Relaxed structures from a DFT study of these cases:
- SiH3(NSi2H6) adsorbed on a full inhibitor layer of aniline (bound by aniline → C6H6N* + ½ H2; 4.5 per nm²) on bare TiN(100)
- the reaction SiH3(NSi2H6) → SiH2(NSi2H6)* + H* at a full inhibitor layer of aniline (bound by aniline → C6H6N* + ½ H2; 4.5 per nm²) on bare TiN(100)
- the reaction [C6H6N]* + SiH3(NSi2H6) → NSi2H6* + [C6H6N]SiH3 at a full inhibitor layer of aniline (bound by aniline → C6H6N* + ½ H2; 4.5 per nm²) on bare TiN(100)
- SiH3(NSi2H6) adsorbed on a full inhibitor layer of aniline (bound by aniline → C6H6N* + ½ H2; 4.5 per nm²), less one molecule per cell, on bare TiN(100)
- the reaction SiH3(NSi2H6) → SiH3* + NSi2H6* at a full inhibitor layer of aniline (bound by aniline → C6H6N* + ½ H2; 4.5 per nm²), less one molecule per cell, on bare TiN(100)
- the reaction [C6H6N]* + SiH3(NSi2H6) → NSi2H6* + [C6H6N]SiH3* at a full inhibitor layer of aniline (bound by aniline → C6H6N* + ½ H2; 4.5 per nm²), less one molecule per cell, on bare TiN(100)

They can include metastable forms and reference structures, such as a clean host or a free molecule. Learned potentials proposed many of the starting structures, and made any amorphous part.

A slab (C42H42N87Ti80), relaxed in r2SCAN+rVV10 with the first 80 atoms held:
251
Lattice="13.3585 0 0 0 13.3585 0 0 0 27.5" pbc="T T F"
N 0 0 6
N 6.679 0 6
Ti 4.676 0.668 6
Ti 11.355 0.668 6
N 2.672 1.336 6
N 9.351 1.336 6
Ti 0.668 2.004 6
Ti 7.347 2.004 6
N 5.343 2.672 6
N 12.023 2.672 6
Ti 3.34 3.34 6
Ti 10.019 3.34 6
N 1.336 4.008 6
N 8.015 4.008 6
Ti 6.011 4.676 6
Ti 12.691 4.676 6
N 4.008 5.343 6
N 10.687 5.343 6
Ti 2.004 6.011 6
Ti 8.683 6.011 6
N 0 6.679 6
N 6.679 6.679 6
Ti 4.676 7.347 6
Ti 11.355 7.347 6
N 2.672 8.015 6
N 9.351 8.015 6
Ti 0.668 8.683 6
Ti 7.347 8.683 6
N 5.343 9.351 6
N 12.023 9.351 6
Ti 3.34 10.019 6
Ti 10.019 10.019 6
N 1.336 10.687 6
N 8.015 10.687 6
Ti 6.011 11.355 6
Ti 12.691 11.355 6
N 4.008 12.023 6
N 10.687 12.023 6
Ti 2.004 12.691 6
Ti 8.683 12.691 6
Ti 0 0 8.112
Ti 6.679 0 8.112
N 4.676 0.668 8.112
N 11.355 0.668 8.112
Ti 2.672 1.336 8.112
Ti 9.351 1.336 8.112
N 0.668 2.004 8.112
N 7.347 2.004 8.112
Ti 5.343 2.672 8.112
Ti 12.023 2.672 8.112
N 3.34 3.34 8.112
N 10.019 3.34 8.112
Ti 1.336 4.008 8.112
Ti 8.015 4.008 8.112
N 6.011 4.676 8.112
N 12.691 4.676 8.112
Ti 4.008 5.343 8.112
Ti 10.687 5.343 8.112
N 2.004 6.011 8.112
N 8.683 6.011 8.112
Ti 0 6.679 8.112
Ti 6.679 6.679 8.112
N 4.676 7.347 8.112
N 11.355 7.347 8.112
Ti 2.672 8.015 8.112
Ti 9.351 8.015 8.112
N 0.668 8.683 8.112
N 7.347 8.683 8.112
Ti 5.343 9.351 8.112
Ti 12.023 9.351 8.112
N 3.34 10.019 8.112
N 10.019 10.019 8.112
Ti 1.336 10.687 8.112
Ti 8.015 10.687 8.112
N 6.011 11.355 8.112
N 12.691 11.355 8.112
Ti 4.008 12.023 8.112
Ti 10.687 12.023 8.112
N 2.004 12.691 8.112
N 8.683 12.691 8.112
N 0 0.009 10.239
Ti 4.696 0.658 10.24
Ti 11.36 0.66 10.228
N 9.35 1.331 10.24
Ti 0.679 2.021 10.239
Ti 7.338 1.997 10.239
N 12.019 2.678 10.245
Ti 3.332 3.353 10.229
Ti 9.997 3.364 10.218
N 1.337 4.008 10.249
Ti 6.043 4.67 10.239
Ti 12.716 4.691 10.223
N 10.685 5.347 10.242
Ti 1.967 6.005 10.227
Ti 8.645 6.008 10.231
Ti 4.707 7.315 10.236
Ti 11.386 7.33 10.232
N 2.682 8.009 10.241
N 9.36 8.009 10.241
Ti 0.671 8.688 10.222
Ti 7.349 8.689 10.214
N 5.333 9.353 10.237
N 12.015 9.354 10.24
Ti 3.309 10.038 10.223
Ti 9.994 10.035 10.216
Ti 12.73 11.348 10.216
Ti 6.043 11.366 10.217
N 4.009 12.025 10.245
N 10.687 12.023 10.244
Ti 1.985 12.68 10.237
Ti 8.643 12.672 10.219
N 6.678 0.003 10.257
N 2.678 1.334 10.256
N 5.341 2.671 10.258
N 8.016 4 10.259
N 4.009 5.34 10.252
N -0.001 6.689 10.252
N 6.678 6.68 10.254
N 1.339 10.686 10.256
N 8.015 10.681 10.255
Ti 9.355 1.344 12.221
Ti 12.02 2.65 12.232
Ti 2.676 8.015 12.22
Ti 9.352 8.019 12.225
Ti 5.341 9.351 12.211
Ti 12.028 9.365 12.231
Ti 10.684 12.023 12.233
Ti 2.668 1.378 12.273
N 7.354 1.986 12.333
Ti 5.356 2.637 12.298
N 3.346 3.33 12.279
N 10.034 3.329 12.309
N 6.016 4.665 12.324
N 12.676 4.678 12.334
Ti 4.012 5.311 12.283
Ti 10.707 5.326 12.258
N 2.011 6.029 12.32
N 8.694 6.023 12.33
N 0.671 8.706 12.302
N 7.338 8.69 12.279
N 10.044 10.021 12.332
N 6.001 11.339 12.292
N 12.673 11.368 12.326
Ti 3.992 12.033 12.252
N 2.009 12.694 12.35
N 8.702 12.677 12.339
Ti 13.342 13.347 12.256
N 4.672 0.656 12.351
N 11.346 0.67 12.387
N 0.658 2.004 12.37
Ti 1.287 4.062 12.406
N 4.67 7.346 12.372
N 11.347 7.357 12.357
N 3.352 10.012 12.36
Ti 8.032 4.033 12.46
Ti 6.662 6.708 12.522
Ti 13.343 6.737 12.545
Ti 1.332 10.696 12.522
Ti 8.034 10.652 12.533
Ti 6.682 13.316 12.517
H 4.824 11.404 14.323
H 0.806 13.267 14.317
N 8.185 3.908 14.472
N 1.233 4.163 14.534
N 6.843 6.722 14.486
N 0.135 6.821 14.48
N 7.957 10.265 14.473
N 1.154 10.615 14.501
N 6.773 13.24 14.491
H 10.291 5.566 14.557
H 11.446 8.556 14.609
H 9.738 12.245 14.643
H 0.734 6.013 14.722
H 7.594 6.063 14.702
H 4.635 8.233 14.712
H 7.369 9.465 14.691
H 7.445 3.314 14.829
H 0.51 3.495 14.799
H 7.615 0.309 14.869
C 2.457 3.698 14.901
C 3.575 4.57 14.942
H 1.219 9.666 14.863
C 4.86 4.048 15.047
H 3.41 5.646 14.966
C 2.678 2.321 15.143
C 5.067 2.665 15.084
C 10.398 4.644 15.141
H 5.703 4.724 15.086
C 3.955 1.818 15.211
H 6.051 2.233 15.222
H 1.827 1.665 15.266
C 9.297 3.773 15.262
C 4.907 11.901 15.285
C 0.464 12.827 15.253
H 4.095 0.76 15.37
C 0.704 11.458 15.483
C 5.989 12.774 15.513
C 6.235 7.128 15.65
C 13.013 7.446 15.603
C 11.921 8.333 15.563
C 8.475 10.797 15.625
C 9.431 11.827 15.599
C 5.071 7.921 15.657
H 12.362 5.151 15.799
C 11.54 4.463 15.912
H 13.178 1.352 16.045
H 3.176 10.939 16.064
C 9.391 2.748 16.227
C 0.01 0.307 16.262
C 4.014 11.581 16.296
H 8.545 2.079 16.361
C 11.374 8.852 16.726
H 10.527 9.522 16.662
H 10.724 13.107 16.705
C 11.619 3.436 16.843
H 3.546 8.857 16.829
C 0.492 10.991 16.797
C 9.967 12.337 16.769
C 6.193 13.203 16.84
H 7.661 6.124 16.913
H 1.059 6.485 16.923
C 6.756 6.725 16.898
C 0.206 7.155 16.871
C 4.451 8.264 16.851
H 7.307 9.544 16.933
C 8.062 10.322 16.887
C 10.524 2.59 17.006
H 0.672 9.942 17.009
H 7.059 0.46 17.062
H 12.506 3.322 17.456
C 13.169 13.183 17.548
C 4.186 12.082 17.58
H 10.55 1.799 17.748
C 0.061 11.835 17.802
C 5.304 12.871 17.846
C 13.003 7.668 18.03
C 11.896 8.51 17.969
C 9.561 11.849 18.008
C 6.136 7.084 18.082
C 4.974 7.852 18.072
C 8.599 10.842 18.053
H 12.825 0.484 18.336
H 3.473 11.846 18.359
H 13.268 11.432 18.797
H 5.481 13.24 18.849
H 11.451 8.911 18.872
H 9.992 12.244 18.92
H 6.564 6.758 19.023
H 0.076 7.404 18.989
H 4.485 8.128 18.998
H 8.257 10.456 19.007

A slab (C42H51N88Si3Ti80), relaxed in r2SCAN+rVV10 with the first 80 atoms held:
264
Lattice="13.3585 0 0 0 13.3585 0 0 0 27.5" pbc="T T F"
N 0 0 6
N 6.679 0 6
Ti 4.676 0.668 6
Ti 11.355 0.668 6
N 2.672 1.336 6
N 9.351 1.336 6
Ti 0.668 2.004 6
Ti 7.347 2.004 6
N 5.343 2.672 6
N 12.023 2.672 6
Ti 3.34 3.34 6
Ti 10.019 3.34 6
N 1.336 4.008 6
N 8.015 4.008 6
Ti 6.011 4.676 6
Ti 12.691 4.676 6
N 4.008 5.343 6
N 10.687 5.343 6
Ti 2.004 6.011 6
Ti 8.683 6.011 6
N 0 6.679 6
N 6.679 6.679 6
Ti 4.676 7.347 6
Ti 11.355 7.347 6
N 2.672 8.015 6
N 9.351 8.015 6
Ti 0.668 8.683 6
Ti 7.347 8.683 6
N 5.343 9.351 6
N 12.023 9.351 6
Ti 3.34 10.019 6
Ti 10.019 10.019 6
N 1.336 10.687 6
N 8.015 10.687 6
Ti 6.011 11.355 6
Ti 12.691 11.355 6
N 4.008 12.023 6
N 10.687 12.023 6
Ti 2.004 12.691 6
Ti 8.683 12.691 6
Ti 0 0 8.112
Ti 6.679 0 8.112
N 4.676 0.668 8.112
N 11.355 0.668 8.112
Ti 2.672 1.336 8.112
Ti 9.351 1.336 8.112
N 0.668 2.004 8.112
N 7.347 2.004 8.112
Ti 5.343 2.672 8.112
Ti 12.023 2.672 8.112
N 3.34 3.34 8.112
N 10.019 3.34 8.112
Ti 1.336 4.008 8.112
Ti 8.015 4.008 8.112
N 6.011 4.676 8.112
N 12.691 4.676 8.112
Ti 4.008 5.343 8.112
Ti 10.687 5.343 8.112
N 2.004 6.011 8.112
N 8.683 6.011 8.112
Ti 0 6.679 8.112
Ti 6.679 6.679 8.112
N 4.676 7.347 8.112
N 11.355 7.347 8.112
Ti 2.672 8.015 8.112
Ti 9.351 8.015 8.112
N 0.668 8.683 8.112
N 7.347 8.683 8.112
Ti 5.343 9.351 8.112
Ti 12.023 9.351 8.112
N 3.34 10.019 8.112
N 10.019 10.019 8.112
Ti 1.336 10.687 8.112
Ti 8.015 10.687 8.112
N 6.011 11.355 8.112
N 12.691 11.355 8.112
Ti 4.008 12.023 8.112
Ti 10.687 12.023 8.112
N 2.004 12.691 8.112
N 8.683 12.691 8.112
N 0 0.003 10.224
Ti 4.707 0.667 10.228
Ti 11.355 0.673 10.212
N 2.678 1.337 10.241
N 9.35 1.33 10.235
Ti 0.661 2.015 10.222
N 5.348 2.676 10.247
N 12.017 2.673 10.238
Ti 3.339 3.348 10.215
N 1.338 4.014 10.246
Ti 6.04 4.678 10.242
Ti 12.689 4.68 10.229
N 4.002 5.345 10.24
Ti 1.959 6.022 10.24
Ti 4.71 7.325 10.215
Ti 11.388 7.313 10.244
N 2.679 8.012 10.235
N 9.361 8.005 10.24
Ti 0.667 8.688 10.224
Ti 7.352 8.684 10.21
N 12.012 9.349 10.247
N 5.333 9.361 10.227
Ti 3.291 10.034 10.22
Ti 9.988 10.026 10.212
Ti 12.741 11.342 10.233
Ti 6.055 11.368 10.213
N 4.013 12.024 10.235
Ti 1.988 12.688 10.22
Ti 8.652 12.682 10.231
N 6.683 0.002 10.261
Ti 7.352 1.995 10.263
Ti 10.021 3.345 10.263
N 8.021 4.002 10.276
N 10.677 5.342 10.261
Ti 8.649 6.007 10.258
N 6.68 6.68 10.258
N 13.357 6.683 10.261
N 1.337 10.689 10.258
N 8.018 10.682 10.263
N 10.692 12.018 10.25
Ti 4.013 5.318 12.241
Ti 2.667 8.016 12.223
Ti 9.341 8.007 12.228
Ti 5.345 9.372 12.193
Ti 12.028 9.351 12.241
Ti 3.987 12.042 12.214
Ti 10.694 12.005 12.232
N 11.353 0.623 12.257
N 4.676 0.651 12.322
Ti 9.324 1.322 12.289
Ti 2.671 1.38 12.256
N 0.688 2.006 12.323
Ti 5.34 2.636 12.279
N 3.346 3.345 12.28
Ti 1.308 4.061 12.316
N 12.69 4.681 12.322
Ti 10.723 5.324 12.329
N 4.66 7.354 12.3
N 0.67 8.709 12.291
N 7.333 8.688 12.266
N 10.043 10.011 12.332
N 5.993 11.346 12.321
N 2.022 12.718 12.316
Ti 0.02 13.337 12.261
N 7.342 1.997 12.356
Ti 12.096 2.623 12.391
N 10.019 3.319 12.362
Ti 7.959 4.099 12.396
N 5.998 4.684 12.359
N 2.01 6.029 12.379
N 8.668 6.036 12.406
N 11.358 7.343 12.357
N 3.351 10.021 12.351
N 12.694 11.348 12.39
N 8.707 12.66 12.358
Ti 6.671 13.296 12.537
Ti 6.613 6.745 12.553
Ti 13.355 6.714 12.552
Ti 8.037 10.644 12.563
Ti 1.325 10.686 12.571
H 9.491 1.674 14.183
H 13.318 0.256 14.279
N 11.847 2.469 14.306
H 10.637 4.675 14.316
H 4.243 8.581 14.295
H 0.45 2.999 14.496
Si 10.197 3.152 14.497
N 0.183 6.943 14.526
N 6.416 6.933 14.53
H 11.01 7.79 14.476
N 7.907 10.145 14.486
N 1.6 10.838 14.519
N 6.806 13.304 14.513
H 7.811 2.917 14.638
N 8.333 3.789 14.573
H 7.376 9.283 14.604
H 2.614 10.851 14.61
N 1.049 3.797 14.738
H 5.135 11.226 14.728
H 7.608 0.526 14.757
H 1.143 6.765 14.814
H 9.461 12.233 14.896
H 4.217 0.532 15.018
Si 12.181 0.96 15.017
H 1.85 1.273 15.024
C 3.977 1.584 14.998
C 2.658 1.998 14.98
H 6.026 2.158 15.049
C 5.01 2.523 15.016
C 2.365 3.37 14.985
H 7.182 6.436 14.984
H 11.075 13.34 14.982
C 4.711 3.879 15.148
C 3.391 4.308 15.148
H 5.509 4.602 15.237
H 3.155 5.364 15.248
C 4.357 8.078 15.247
H 9.403 6.152 15.375
C 11.522 7.984 15.408
C 5.469 7.246 15.488
C 12.862 7.585 15.541
H 12.482 10.508 15.525
C 8.291 10.635 15.71
C 1.065 11.435 15.654
C 5.318 11.755 15.661
C 6.226 12.828 15.664
C 8.218 4.412 15.847
C 9.143 11.743 15.81
H 12.246 4.986 15.923
H 10.173 2.998 15.996
H 2.553 8.949 15.983
C 13.123 11.169 16.097
H 2.845 12.551 16.08
Si 0.22 4.44 16.197
C 8.884 5.605 16.153
C 3.398 8.311 16.224
H 9.803 8.84 16.329
H 12.725 1.076 16.386
C 1.855 12.301 16.431
C 10.834 8.55 16.469
H 7.061 2.808 16.687
H 1.173 5.395 16.79
C 5.582 6.72 16.791
C 0.106 7.808 16.795
H 7.164 9.19 16.848
H 4.078 10.467 16.828
C 4.751 11.311 16.846
C 6.529 0.057 16.908
H 7.285 0.833 16.942
C 7.58 3.734 16.893
H 1.135 7.513 16.93
C 7.84 10.039 16.904
H 6.425 6.089 17.026
C 9.517 12.244 17.044
H 0.129 3.277 17.118
H 10.159 13.116 17.091
C 12.693 11.663 17.322
C 8.94 6.059 17.467
C 3.525 7.765 17.496
C 1.416 12.798 17.646
H 9.486 6.967 17.682
C 11.434 8.726 17.708
H 11.707 11.394 17.667
C 4.639 6.978 17.769
C 12.765 8.352 17.856
C 8.237 10.533 18.135
C 5.027 11.93 18.058
C 0.152 12.46 18.115
C 5.931 12.987 18.078
H 2.069 0.087 18.221
C 7.626 4.199 18.197
C 9.078 11.64 18.218
H 2.788 7.97 18.262
C 8.324 5.362 18.497
H 10.876 9.159 18.529
H 4.776 6.549 18.756
H 13.27 8.499 18.804
H 6.197 0.104 19.015
H 7.125 3.638 18.978
H 7.869 10.059 19.038
H 4.562 11.577 18.97
H 13.158 12.827 19.071
H 9.374 12.036 19.183
H 8.383 5.726 19.515
